Computed values

In-Ga-Zn oxide (amorphous, 1:4:1 metal atomic ratio), O atom (bonded to 1 In, 2 Ga and 1 Zn; 2.99 Å from the defect) at an O vacancy holding two H (charge +2; as one H on metal and a hydroxyl; the missing O was bonded to 1 In, 1 Ga and 1 Zn; nearest metals Ga at 2.0 Å, In at 2.2 Å, Zn at 2.2 Å, Ga at 3.2 Å and Ga at 3.8 Å) by r2SCAN meta-GGA (remark: such values missed their lab check; a learned potential made the glass) => oxygen-17 quadrupolar coupling C_Q 3.02 MHz, η (EFG) 0.47
clean RuAl(110), ordered monolayer of the thiol C2H6S (R-SH → RS* + ½ H2, R = ethyl) by optB88-vdW on rev-vdW-DF2 geometries (remark: not checked against measurements; r2SCAN+rVV10's magnetism here may be an artefact; a small difference, which magnifies errors) => differential reaction energy per molecule from 3.19 to 3.99 molecules/nm² (negative = favorable) -2.5 eV, differential reaction energy per molecule from 3.99 to 5.32 molecules/nm² (negative = favorable) -1.7 eV
TiSi2 (Fddd), randomly placed W atoms on Ti sites, 11.9 per 100 lattice sites, or 36% of the Ti sites by DFT (PBEsol) => Fermi-level DOS per atom 0.35 states/(eV atom)
4H-SiC, gold interstitial, 4H polytype, charge 0, spin 1/2, about C1 symmetry, nucleus: C with 4 Si at 1.83 to 1.90 Å, 1.83 Å from the atom with the most spin by HSE06 hybrid DFT (remark: this charge is never the stable one) => A_iso(¹³C) 30.8 MHz, dipolar ¹³C hyperfine coupling constant T (A∥ = a_iso + 2T) 4.23 MHz, spin density integrated over the atom's Voronoi cell 0.045 electrons, s contribution to the site's PAW-sphere spin magnetisation 0.005 electrons, l = 1 component of the spin population in the atom's PAW sphere 0.018 electrons
clean (1̄11) face of HfO₂ in the monoclinic phase, I atom (bonded to Hf) of intact adsorbed HfI4, coverage 0.76 per nm² by r2SCAN ΔSCF on r2SCAN+rVV10 geometries (remark: not checked against measurements) => I 3d5/2 binding energy minus that of I bonded to Hf in gaseous HfI₄ -2.21 eV, initial-state component of the I 3d5/2 binding energy shift with respect to I bound to Hf in gaseous HfI₄ -1.25 eV, I 3d5/2 core-level shift minus its initial-state part, relative to I bonded to Hf in gas-phase HfI₄ -0.96 eV
parallel MgCl₂/PtSe₂ bilayer (MgCl₂ on top) in AbC CaB stacking, sites lettered from the bottom, anions in capitals, strained to a common lattice by optB86b-vdW (remark: not checked against measurements) => ΔV (top vacuum − bottom vacuum) 115.0 mV
the reaction Co(acac)3* → Co(acac)2* + acac* on Si-terminated CoSi2(111) precovered with 4.0 Si per nm², 1.49 nm² cell, acac: acetylacetonate by rev-vdW-DF2 (remark: this method missed its lab check on clean surfaces' barriers; the surface itself rearranges; DFT didn't follow the whole path) => reverse reaction barrier with respect to separately adsorbed products 1.64 eV
gaseous Mo(PhEt)(CO), name: carbonyl(ethylbenzene)molybdenum by G0W0@ωB97X-D3(BJ)//ωB97X-D3(BJ) (remark: not checked against measurements) => BE of occupied level 25 (levels counted from the highest, degeneracies grouped) 32.9 eV
SiO₂(101) (α-cristobalite) with a surface F density of 4.9 nm⁻², recoil ejection of F from the surface, kick 50° from the outward normal at a random open azimuth to the F atom, which has 1 F-Si bond to the surface and is outermost, 1.63 nm² cell at 0 K by r2SCAN meta-GGA (remark: not checked against measurements) => energy cost of removing a neutral fluorine atom with all atomic positions fixed 7.06 eV
excess boron atom in a-WN, in one cell, at the highest saddle of the easiest endless path, with nearby atoms N 1.46, W 2.07, W 2.15, W 2.39 Å away, without zero-point energy by r2SCAN meta-GGA (remark: not checked against measurements; a most stable site has a host atom moved to another place, and a lower one may have been missed; an unconverged hop may be higher; for H in metallic glasses such barriers are mostly above the measured ones; a learned potential made the glass) => Ea,diff 3.42 eV
clean InN(0001) 2x2, In adatom model, reaction Ga(CH3)3(g) → Ga(CH3)2* + CH3* (dissociative adsorption; Ga(CH3)2 goes to the In adatom and CH3 to the In rest atom) at an adatom and the nearest rest atom (bare In and bare In), 1.30 nm² cell by RPBE//r2SCAN+rVV10 (remark: not checked against measurements; its electronic state is in doubt) => energy of the product relative to the separated reactants 0.01 eV
Cu (Fm3̄m), Pd randomly substituted for Cu, 25.0 per 100 lattice sites by DFT (PBEsol) => typical nearest-neighbour Pd–Pd separation 2.64 Å, typical interatomic distance from palladium to the closest copper atom 2.54 Å, typical nearest-neighbour Cu–Cu separation 2.51 Å
silicon monovacancy near the interface of Si₂N₂O with the (001) face of silicon, 5.2 Å into the Si from interface 1, at a site bonded to 4 Si by HSE06 hybrid DFT (remark: one site in one model; this method missed its lab check) => isotropic HFCC (29Si) of the atom with the largest spin population, charge state -1 -410.2 MHz
gaseous La(NH2)(NEtMe)2, name: amidobis(ethylmethylamido)lanthanum by G0W0@ωB97X-D3(BJ)//ωB97X-D3(BJ) (remark: not checked against measurements) => BE of occupied level 1 (levels counted from the highest, degeneracies grouped) 7.3 eV, BE of occupied level 2 (levels counted from the highest, degeneracies grouped) 7.7 eV, BE of occupied level 3 (levels counted from the highest, degeneracies grouped) 8.4 eV, BE of occupied level 4 (levels counted from the highest, degeneracies grouped) 9.6 eV, BE of occupied level 5 (levels counted from the highest, degeneracies grouped) 9.9 eV, BE of occupied level 6 (levels counted from the highest, degeneracies grouped) 10.9 eV
transport of a substitutional Cu atom with an accompanying vacancy on the Al sublattice along the Σ3 (111)[11̄0] symmetric tilt grain boundary of CsCl-prototype IrAl by RPBE (remark: not checked against measurements) => energy of the defect at the boundary minus that of the same defect in bulk IrAl 2.28 eV
isolated slab of 6 cation layers cleaved from bulk rutile TiO₂ (P42/mnm) along the (110) plane, 2×1 cell, bare, doped with 1 La for Ti and 1 F for O per 38 Å² cell, dopants in the second cation layer by r2SCAN on r2SCAN+rVV10 geometries (remark: the same calculation in r2SCAN+rVV10 missed its lab check) => ΔE_seg referenced to the film's central layers (negative if exothermic) -0.559 eV per La
Ru(0001) (clean), band of the in-plane vibration of H bonded to three Ru (2 modes per cell) at the reacting site after the step Et* → CH2=CH2* + H* (earlier: Et is adsorbed alone), 1.0 nm² cell by DFT (PBEsol) (remark: not checked against measurements; the product may have lower forms) => IR intensity per cell from the dynamic dipole normal to the surface 0.1 km/mol
surface reaction AlH(CH₃)₂(a) → AlH(CH₃)(a) + CH₃(a) on Al-terminated Al₃Ti(110) with I preadsorbed at 6.4 atoms nm⁻², 1.4 nm² cell by harmonic transition-state theory on RPBE//rev-vdW-DF2 (remark: the layer has a lower arrangement that the search missed; the surface itself rearranges; counts from the reactant's rearranged layer; any barrier to entering the layer is left out) => log10(reaction probability per collision from the gas) at 300 °C, site blocking by the layer ignored -13.6
amorphous-phase GeS₂, reaction S-S + HCl → S-Cl + H-S of one molecule with one S-S bond, at one 2.06 Å bond picked as typical, with the attacked S bonded to 1 S and 1 Ge, and the leaving S to 1 S and 1 Ge at an angle of 95° to the bond by PBE0-D3(BJ) on r2SCAN+rVV10 geometries (remark: a learned potential made the glass) => calculated supercell bandgap at the Γ point prior to insertion of the molecule 3.00 eV, calculated Γ-point band gap of the supercell in the pre-reaction complex 3.04 eV, calculated cell bandgap at the Γ point after the reaction 3.11 eV
wurtzite GaN (P6₃mc), fluorine interstitial adjacent to magnesium replacing gallium, charge -1, spin 1/2, about Cs symmetry, nucleus: Mg with 1 F at 1.85 Å and 3 N at 2.00 to 2.04 Å, part of the defect, 2.88 Å from the atom with the most spin by r2SCAN on HSE06 geometries (remark: the isotropic part lacks core polarization) => A_iso(²⁵Mg) 1.20 MHz, b(²⁵Mg) = (A∥ − a)/2 -0.18 MHz
wurtzite GaN co-doped with Mg (16.7% of cation sites) and Sn (16.7% of cation sites), stress-free, one quasi-random Ga32Mg8Sn8N48 cell by r2SCAN+rVV10 => mean Born effective charge of Ga, ⊥ c 2.66 e, mean transverse (Born) effective charge Z*T of Ga for displacement and polarization along c 2.77 e, mean Born effective charge of Mg, ⊥ c 1.85 e, mean transverse (Born) effective charge Z*T of Mg for displacement and polarization along c 2.00 e, mean Born effective charge of Sn, ⊥ c 3.24 e, mean transverse (Born) effective charge Z*T of Sn for displacement and polarization along c 3.49 e
the reaction N2H4* → NH2NH* + H* on Mo(321) precovered with 6.3 Br per nm², 1.11 nm² cell by rev-vdW-DF2 (remark: the barrier may be too high, as the path starts above the reactants' lowest state) => N-H separation at the saddle point for the dissociating bond 1.29 Å, magnitude of the imaginary frequency at the transition state in the rigid-slab approximation 1042 cm-1, net atomic Bader charges summed over the adsorbate in the transition state -0.26 e, zero-point energy contribution to the forward activation barrier -0.18 eV
amorphous indium gallium oxide with an atomic In:Ga ratio of 1:2, O atom (bonded to 3 Ga at 1.84 to 1.96 Å), defect-free, quenched sample 8 by LAK on r2SCAN geometries (remark: such values missed their lab check; a learned potential made the glass) => oxygen-17 quadrupolar coupling C_Q 5.73 MHz
Pd(111) (clean surface), surface Pd atom (bonded to H and 9 Pd, and to B of the adsorbate; 0.1 Å above the adsorbate-free surface's top heavy atom; one of 2 alike) beside reacted B2H6 (split into B2H5 (on Pd) and H (on Pd)), coverage 0.95 per nm² by r2SCAN+rVV10 (remark: other products may be lower) => r(Pd-H) 1.72 Å, shortest Pd–Pd bond length 2.71 Å, largest bond length d(Pd–Pd) 2.82 Å, length of the Pd-B bond to the adsorbed species 2.22 Å
carbon on an outer N site in a free-standing MoSi₂N₄ monolayer by HSE06 hybrid DFT => most stable charge state for EF at midgap -1 e, highest thermodynamically stable charge state 0.00 e, lowest thermodynamically stable charge state -1 e
amorphous gallium zinc oxide with an atomic Ga:Zn ratio of 2:1, 12 non-hydroxyl O atoms (those within 4 Å of the defect) at interstitial H (charge -1; as a hydroxyl; nearest metals Zn at 2.3 Å, Ga at 2.4 Å, Zn at 2.9 Å, Ga at 2.9 Å and Ga at 3.1 Å) by r2SCAN meta-GGA (remark: not checked against measurements; a learned potential made the glass; metals trap two of the electrons; includes a lasting rearrangement of the glass; without the cell's charged background, about 0.2 eV higher per unit of positive charge) => average initial-state O 1s core-level binding energy shift relative to the same atoms in the defect-free structure -0.37 eV
Nb (Im-3m), interstitial B at the 1/2⟨111⟩ screw dislocation, Burgers vector 1/2⟨111⟩, line along ⟨111⟩, one defect per 8.5 Å of line by DFT (PBEsol) => distance between B and its closest neighboring atom at the core 2.18 Å, Löwdin charge on B at the dislocation core -0.79 e, lowest-energy site to core center distance 1.2 Å, Voronoi excess volume of its most favourable core site before segregation 2.1 %
zinc blende InP (F4̄3m), oxygen replacing phosphorus adjacent to beryllium replacing indium, in its lowest form at each charge by r2SCAN meta-GGA => lowest eigenvalue of the elastic dipole tensor in charge state 0 (positive for lattice expansion) -17.4 eV, median of the three elastic dipole tensor eigenvalues for the defect with charge 0 (positive when the crystal tends to expand) -17.4 eV, highest principal component of the elastic dipole tensor, P_max (charge state 0, positive for expansion of the host) -5.4 eV
gaseous TiCl3(hmds)⁺, doublet, cation of: (bis(trimethylsilyl)amido)trichlorotitanium by ωB97X-D3(BJ) => Hirshfeld atomic charge of Ti 0.50 e, min. signed Hirshfeld charge on one Cl atom -0.04 e, highest net charge on an individual chlorine atom from Hirshfeld population analysis -0.03 e, Hirshfeld partial charge on the hexamethyldisilazido ligand 0.60 e, Hirshfeld Nα − Nβ for the Ti atom 0.02, minimum Hirshfeld spin population on any Cl atom 0.00
an Al vacancy near the interface of Al2O3 on Al0.25Ga0.75N(0001), 6.0 Å into the Al0.25Ga0.75N from interface 1, the Ga face, (0001), of Al0.25Ga0.75N against Al2O3, at a site bonded to 4 N by HSE06 hybrid DFT (remark: one site in one model; a broken-symmetry spin state; this method missed its lab check) => effective electron correlation energy, U_eff, of the defect in charge state 0 0.66 eV
Ga₂O₃ with an amorphous structure, O atom (bonded to 3 Ga; 2.77 Å from the defect) at interstitial H (charge -1; as a hydroxyl; nearest metals Ga at 2.4 Å, Ga at 2.6 Å, Ga at 3.0 Å, Ga at 3.4 Å and Ga at 3.4 Å) by r2SCAN meta-GGA (remark: such values missed their lab check; a learned potential made the glass; metals trap two of the electrons; includes a lasting rearrangement of the glass) => oxygen-17 quadrupolar coupling C_Q 4.93 MHz, η (EFG) 0.71
cubic Y₂O₃ (Ia3̄), silicon replacing yttrium adjacent to nitrogen replacing oxygen, charge -1, spin 1/2, on the Y site with 6 O at a mean 2.28 Å, about C1 symmetry, nucleus: Y with 6 O at 2.19 to 2.62 Å, with the most spin by HSE06 hybrid DFT (remark: hardly checked against measurements for such a metal; this charge is never the stable one; the orbital term is left out, and may be large; the isotropic part lacks core polarization) => yttrium-89 principal hyperfine coupling closest to zero -73.0 MHz, intermediate-magnitude principal value of the ⁸⁹Y hyperfine tensor -74.2 MHz, ⁸⁹Y hyperfine A-tensor eigenvalue of largest magnitude -86.4 MHz